With r2SCAN, we obtain for F at the W Σ3 (111) symmetric tilt GB with [1-10] tilt axis (bcc) (solute in its most stable interstitial site, area per solute 0.70 nm²) (remark: this method missed its lab check) an impurity segregation energy with respect to the substitutional position in bulk W (negative = attractive) of -3.06 eV.